Formula; Space group; System; Method; Remark; Result
amorphous InGaZnO4 with 6.9 OH/nm²; -; "band of the bend of OH bonded to Ga and In (the 4th highest in wavenumber of 5 such; one mode per cell) at the reacting site after the step O-SiH2(NEt2)* + H2O → O-SiH2(OH)* + HNEt2 (earlier: SiH2(NEt2)2 binds at O-H and loses NEt2 as HNEt2), 1.2 nm² surface cell"; GGA-PBEsol; "such values missed their lab check in r2SCAN+rVV10; one small patch, and a learned potential made the glass; the product may have lower forms"; harmonic vibrational frequency 797 1/cm
hydroxylated α-Al2O3(0001) with a bridging OH density of 15.3 nm⁻²; -; band of the Mo-O stretch of OH bonded to Mo (one mode per cell) at the reacting site after the step O-MoCl4* + H2O → O-MoCl3(OH)* + HCl (earlier: MoCl5 binds at O-H and loses Cl as HCl), 1.4 nm² surface cell; rev-vdW-DF2; "such values missed their lab check in r2SCAN+rVV10; the product may have lower forms; less sure, as it couples to atoms that were held"; harmonic vibrational frequency 615 1/cm
hafnium oxide (HfO2); Pca21; defect pair of silicon at the hafnium position and silicon at the hafnium position, charge -2, C1 symmetry, local vibrational mode: the 4th highest of 7; r²SCAN; its lab check passed, but had no case like this; "harmonic frequency 844 1/cm; harmonic vibrational wavenumber with ³⁰Si substituted for ²⁸Si at both Si atoms of the defect 835 1/cm"
AlN(10-10), with one NH2 on each top Al and one H on each top N; -; "band of the antisymmetric Hf-N stretch of NH2 bonded to Hf (mixed with the torsion of NH2 bonded to Al; wag of NH2 bonded to Al; one mode per cell) at the reacting site after the step N-H* + N-Hf(NH2)3* → (N)2Hf(NH2)2* + NH3 (earlier: HfCl4 binds at N-H and loses Cl as HCl, then NH3 replaces the grafted group's Cl with NH2, releasing HCl (three times)), 0.9 nm² cell"; GGA-PBEsol; the product may have lower forms; harmonic vibrational frequency 581 1/cm
NH2/NH-terminated β-Si3N4(0001) (6.0 NH2 nm⁻², 6.0 NH nm⁻²); -; gain peak (mostly the symmetric N-H stretch of hydrogen-bonded NH2 bonded to Hf and Si) in the infrared difference spectrum (after less before, reacting groups only, field normal to the surface, 20 cm-1 line width) of the step N-H* + HfCl4 → N-HfCl3* + HCl, 1.5 nm² surface cell; r2SCAN+rVV10; "such values missed their lab check in r2SCAN+rVV10; the product may have lower forms"; harmonic vibrational frequency 3374 1/cm
Si(001)-(2×1):H surface; -; "band of the bend of SiH bonded to two Si and Sn (mixed with the bend of SiH bonded to three Si; the higher in wavenumber of 2 such; one mode per cell) at the reacting site before the step H* + H* → H2(g) (at neighbouring atoms of two dimers in one row (Si-H and Sn-H)), 2.4 nm² surface cell"; GGA-PBEsol; -; harmonic vibrational frequency 591 1/cm
ZrSiO4; I41/amd; N on O's site next to P on Si's site, charge -2, Cs symmetry, local vibrational mode: the 2nd highest of 3, in a phonon gap; PBEsol at r2SCAN's lattice; its lab check passed, but had no case like this; harmonic frequency 760 1/cm
hydroxylated (101) face of α-cristobalite SiO2 with 4.9 OH nm⁻² present as single silanols; -; "band of the rock of CH3 bonded to Si (the highest in wavenumber of 3 such; 3 modes per cell) at the reacting site before the step O-SiMe3* + WF6 → O-WF5* + SiMe3F (earlier: SiMe3(NMe2) binds at O-H and loses NMe2 as HNMe2), 1.6 nm² surface cell"; rev-vdW-DF2; such values missed their lab check in r2SCAN+rVV10; intensity-weighted harmonic frequency ΣI_iω_i/ΣI_i 839 1/cm